polar orthorhombic (Pca21) Hf0.5Zr0.5O2 with La on 6.25% of the cation sites, Gd on 6.25% of the cation sites and compensating vacancies on 3.12% of the O sites, stress-free, one quasi-random Hf14Zr14La2Gd2O62 cell, single domain, axis 1 the long one and 3 along the polarization as counted from fluorite
functional: r2SCAN+rVV10
clamped-ion piezoelectric coefficient e33: 0.50 C m⁻²
internal-strain contribution to the piezoelectric constant e33: -1.51 C m⁻²
C33 at fixed internal atomic coordinates: 412 GPa

wurtzite Zn₀.₆₇Mg₀.₃₃O with 2.08% of the anions replaced by S, zero stress, one Zn₃₂Mg₁₆O₄₇S SQS supercell, coherent switching path through the planar layered-hexagonal structure
functional: PBEsol
remark: not checked against measurements
polarization reversal barrier: 70.7 meV per formula unit
end-point energy difference of the switching path (final minus initial) at fixed dopant arrangement: 8.2 meV per formula unit
half of the polarisation reversal 2P_s along the c-axis: 81.3 μC/cm²

bare Co(0001), C atom (bonded to 3 H and C; one of 3 alike) of intact adsorbed tBuCOOH, coverage 1.19 per nm²
functional: r2SCAN ΔSCF on r2SCAN+rVV10 geometries
remark: not checked against measurements; the hole is probably overscreened in this small cell; a charge-transfer final state, so the main line may lie higher
core-level C 1s binding-energy shift (relative to C bonded to 3 H and C in gaseous tBuCOOH, a mean over 3 such atoms, after adding the adsorbate-free surface's work function): 0.39 eV
final-state (screening) part of the C 1s shift (relative to C bonded to 3 H and C in gaseous tBuCOOH, a mean over 3 such atoms, after adding the adsorbate-free surface's work function): -1.00 eV

aqueous conversion of [NbO(C2H4NO2)(C2H5NO2)(OH)2] (distorted octahedral, singlet, ligand bound by 1 amine N and 2 carboxyl O, protonated at amine N) to [NbO(C2H4NO2)2(OH)(H2O)] (pentagonal bipyramidal, singlet, ligand bound by 2 amine N and 2 carboxyl O), balanced by liquid water; ligand, in any protonation state: glycinate
functional: ωB97M-V/SMD//B3LYP-D4 with no outer waters
remark: not checked against measurements
standard Gibbs energy change (ΔG°, 25 °C): 2.4 kJ/mol

the reactant complex of the gas-phase ligand exchange GaF3 + SiCl(CH3)3 → GaClF2 + SiF(CH3)3, singlet
functional: ωB97M-V//ωB97X-D3(BJ)
remark: not checked against measurements
relative enthalpy at 298 K (vs. separated reactants): -81.1 kJ/mol

Ca-Si co-doped h-BN-like Al₀.₆₇Sc₀.₃₃N (8.33% Ca, 8.33% Si of cation sites), constrained to be planar, cell and ions relaxed to zero stress, single Al₂₄Sc₁₆Si₄Ca₄N₄₈ SQS cell
functional: r2SCAN
remark: not checked against measurements
total energy relative to the wurtzite structure: 121.2 meV per formula unit

4H-SiC(0001) surface with each topmost Si atom terminated by one OH group, gain peak (mostly the O-H stretch of hydrogen-bonded OH bonded to Si; the 2nd highest in wavenumber of 3 such) in the infrared difference spectrum (after less before, reacting groups only, field normal to the surface, 20 cm-1 line width) of the step O-H* + HfCl4 → O-HfCl3* + HCl, 1.0 nm² supercell
functional: r2SCAN+rVV10
remark: an idealized termination; the product may have lower forms
harm. freq.: 3524 cm^-1

amorphous In-Zn oxide (In:Zn = 1:2), O atom (bonded to 1 In and 3 Zn; 2.41 Å from the defect) at an O vacancy holding two H (charge 0; as two H on metals; the missing O was bonded to 1 In and 3 Zn; nearest metals Zn at 1.8 Å, In at 1.8 Å, Zn at 2.2 Å, Zn at 2.7 Å and In at 3.2 Å)
functional: HSE06 on r2SCAN geometries
remark: such values missed their lab check; a learned potential made the glass
oxygen-17 quadrupolar coupling C_Q: -2.13 MHz

gas-phase reaction Al(Me-amd)3 + H2O → Al(OH)(Me-amd)2 + HMe-amd, Me-amd: N,N'-dimethylacetamidinato
functional: transition-state theory on r2SCAN-D4//PBE0-D3(BJ)
remark: not checked against measurements; the saddle lies below the separated products; the reactants first form a complex; the barrier from the reactants' complex may be much higher
log10 of the pseudo-first-order rate constant in s⁻¹ at 100 Pa of co-reactant and 200 °C: 4.7
log10 of the pseudo-first-order rate constant in s⁻¹ at 100 Pa of co-reactant and 300 °C: 4.2
log10 of the pseudo-first-order rate constant in s⁻¹ at 100 Pa of co-reactant and 400 °C: 3.8

monoclinic HfO2 (P21/c), Zr on Hf's site next to interstitial O, charge -1, spin 1/2, about C1 symmetry, nucleus: O with 2 Hf at 2.04 to 2.14 Å and 1 Zr at 2.06 Å, 2.52 Å from the atom with the most spin
functional: DD-PBE0 on HSE06 geometries
remark: this charge is never the stable one
¹⁷O isotropic hyperfine coupling constant: -7.51 MHz
axial component of the ¹⁷O hyperfine tensor, (A∥ − A_iso)/2: -5.71 MHz
oxygen-17 quadrupole coupling constant (QCC): 0.98 MHz
integrated spin magnetization in the atom's Voronoi volume: 0.031 electrons

reaction Co(EtCp)2* + H* → Co(EtCp)* + EtCpH* on Co/Si-terminated CoSi2(110), EtCpH: 1-ethylcyclopentadiene
functional: r2SCAN+rVV10//rev-vdW-DF2
remark: the same calculation in rev-vdW-DF2 missed its lab check; DFT didn't follow the whole path
activation energy relative to the separately adsorbed reactants: 1.51 eV

h-boron nitride (P6₃/mmc), (B_{N} + Mg_{B}) complex, at the measured lattice, charge 0, spin 1/2, about C1 symmetry, nucleus: N with 3 B at 1.45 to 1.47 Å, 2.52 Å from the atom with the most spin
functional: HSE06
¹⁴N isotropic hyperfine coupling constant: -0.01 MHz
axial part b of the ¹⁴N hyperfine interaction (A∥ = a_iso + 2b): 1.11 MHz
integrated spin magnetization in the atom's Voronoi volume: 0.019 electrons
local p-channel spin population (PAW-sphere projection): 0.011 electrons

ordered Hf₀.₅Zr₀.₅O₂ (Pc), (Sr_{Hf} + W_{Hf}) complex, polar orthorhombic phase, Hf and Zr in alternate (001) planes, charge -2, spin 1, about C1 symmetry, nucleus: Hf with 7 O at 2.04 to 2.24 Å, 3.47 Å from the atom with the most spin
functional: r2SCAN on HSE06 geometries
remark: hardly checked against measurements for such a metal; the isotropic part lacks core polarization
Hf-177 isotropic HFCC: 7.17 MHz
¹⁷⁷Hf anisotropic hyperfine parameter b (A∥ = a + 2b): 0.28 MHz

interstitial Cl in amorphous In-Ga-Zn oxide (In:Ga:Zn = 2:1:1), at a site where it rests at charge -1 as a chloride ion, with Cl bonded to Ga at 2.49 Å, In at 2.68 Å, In at 2.74 Å, In at 2.93 Å, Fermi level at the conduction band minimum, against ½Cl2
functional: HSE06
remark: a learned potential made the glass; not checked against measurements; one site in one model; includes a lasting rearrangement of the glass
defect formation energy E^f[X^q] for q = -1: -0.29 eV

pristine monoclinic ZrO₂(-111), intact adsorbed SiH(NMe2)3, adsorbate coverage of 0.75 per nm²
functional: r2SCAN on r2SCAN+rVV10 geometries
change in vacuum level on adsorption (after minus before): -0.42 eV

wurtzite aluminium nitride (P6₃mc), (Hf_{Al} + Nᵢ) complex, charge +1, spin 1/2, about C1 symmetry, nucleus: N with 4 Al at 1.86 to 1.90 Å, 3.68 Å from the atom with the most spin, mean of 2 alike
functional: DD-PBE0 on HSE06 geometries
¹⁴N isotropic hyperfine coupling constant: 6.09 MHz
axial part b of the ¹⁴N hyperfine interaction (A∥ = a_iso + 2b): 1.64 MHz
e²Qq/h (¹⁴N): -0.44 MHz
integrated spin magnetization in the atom's Voronoi volume: 0.029 electrons